DFT results

BaNi₂P₄(101̄4) surface (P6₂22), spin-restricted; DFT (r2SCAN); work function: 3.80 eV
FO₄STl(110) surface (C2/c); HSE06, as a correction to r2SCAN+rVV10 (remark: about 1.2 eV less on a face of like energy); ionisation energy by HSE06: 10.42 eV; electron affinity by HSE06 at the most stable face: 6.81 eV
CsCuNpS₃ (Cmcm); hybrid DFT (HSE06); computed band gap: 2.01 eV
HgMg₂Se₄Zn (I4̄2m); DD-r2SCANH with spin-orbit coupling; computed band gap: 2.45 eV
Al₂Cd₂O₅ (Cc); DFT (r2SCAN); bulk modulus: 162 GPa
PtSeCl (Pmmn); rev-vdW-DF2; density: 7.68 g/cm³; energy above competing phases: -18 meV/atom; states at Fermi level: 0.24 per eV per atom
wurtzite BeSe(213̄0) surface; DFT (r2SCAN); surface energy: 0.51 J/m2
AlO₃Sc (R3c); a fit to the RPA's screening (on r2SCAN's bands); inverse range of the screening: 1.49 Å⁻¹
Mg32TeSe25S6 (P-6m2); DFT (r2SCAN); density: 3.95 g/cm³; energy above competing phases: 39 meV/atom; cohesive energy: 3.61 eV/atom
MgIn2Te4 (P-42m); PBEsol, with faces that a learned potential relaxed and DFT didn't; formation energy of a 5 nm particle, from slabs that a learned potential relaxed and DFT didn't: -0.292 eV per atom
Mg₂O₈W₃ (P6₃mc); DFT (r2SCAN); electronic permittivity by r2SCAN: 5.12
In₄MgSn (P6̄m2); r2SCAN+rVV10; net magnetic moment: 0.00 μB/atom
AuHf₈Os₇ (Pm3̄m), spin-restricted; DFT (r2SCAN); volume: 17.3 Å³/atom
SbTe₂Zn₃(110) surface (Cmc2₁); DFT (r2SCAN); surface energy: 0.32 J/m2
CdH₆IrNa (F4̄3m); DFT (r2SCAN); formation energy: -0.10 eV/atom
C₃NTi₄ (Pm3̄m), dilute Cu impurity; DFT-PBEsol; heat of solution of Cu: 2.39 eV; heat of solution of Cu at saturation: 2.39 eV; change of volume by one atom of Cu: 10.6 Å³; excess of the heat at saturation over that from the element: 0.00 eV
B₁₆Cu₁₅GaS₁₆Se₁₆ (P1); r2SCANh; volume: 15.6 Å³/atom
BeRuSiZr (F4̄3m); DFT-PBEsol; net magnetic moment: 0.00 μB/atom
Pd3B2 (Ia-3), (321) surface; DFT (r2SCAN); surface energy: 1.30 J/m2
Ca₃MoO₆ (Ia3̄); r2SCAN+U; formation energy: -2.85 eV/atom
BeS₂Zn (F4̄3m), element: S; r2SCAN-L; mean shielding of ³³S: 689 ppm; spread of ³³S's shielding between its sites: 10 ppm
CsYCu2OI4 (P2/m); DFT (r2SCAN); density: 4.96 g/cm³; cohesive energy: 3.76 eV/atom
CeFeGe₂ (P1̄); DFT (r2SCAN); volume: 19.5 Å³/atom
BCo₈P₃Pt₁₆ (P4mm); DFT (r2SCAN); formation energy: -0.20 eV/atom